First-principles data

Sr3Mg2Sn9 in No. 71
functional: DFT-r2SCAN
average volume per atom: 29.3 Å^3/atom

C13H18N2O6 in No. 2
functional: r²SCAN+rVV10
average volume per atom: 8.4 Å^3/atom

SrNiIr in No. 74
functional: DFT-r2SCAN
average volume per atom: 17.8 Å^3/atom

La8Co3Rh2 in No. 12
functional: DFT-r2SCAN
EFG tensor eigenvalue Vzz for Rh: 3.40 ×10²¹ V/m²
EFG asymmetry parameter η at the Rh site: 0.77

Ti2Mo4Sn3C3 in C2/c
functional: DFT-r2SCAN
free-carrier plasma frequency: 3.18 eV
rms band velocity at the Fermi level: 3.07 ×10⁵ m/s
product of electrical resistivity ρ and carrier mean free path λ: 16.6 ×10⁻¹⁶ Ω m²
lowest Drude plasma frequency: 2.62 eV
highest plasma frequency ωp in any direction: 3.48 eV
electrical resistivity times electron mean free path (ρ·λ) for transport along the best axis: 14.0 ×10⁻¹⁶ Ω m²

Li4MgNi3O8 in No. 13
functional: r²SCAN+U
E_form: -1.73 eV per atom

BiSnSe in No. 160
functional: DFT-HSE06
computed electronic band gap Eg with SOC included: 0.00 eV

Sr3(BO3)P in No. 194
functional: DFT-r2SCAN
splitting of the top two valence bands: 0.17 eV

La3RhSn3Ge2 in P-62m
functional: DFT-r2SCAN
mean interband ε″ (800–2500 nm): 34

La6As2P3S in No. 12
functional: r²SCAN+rVV10
average QTAIM atomic volume of La: 22.6 Å3
average QTAIM atomic volume of As: 34.8 Å3
average QTAIM atomic volume of P: 32.8 Å3
average QTAIM atomic volume of S: 30.6 Å3

Ti6AlSn in No. 187
functional: DFT-r2SCAN
abs. cross section per particle volume (small sphere in water, 400–700 nm): 15 μm²/μm³
abs. cross section per particle volume (small sphere in water, 700–1350 nm): 5.2 μm²/μm³

Ti4CrIn3 in No. 123
functional: DFT-r2SCAN
magnetisation μ0M: 0.033 T
P(EF): 20 %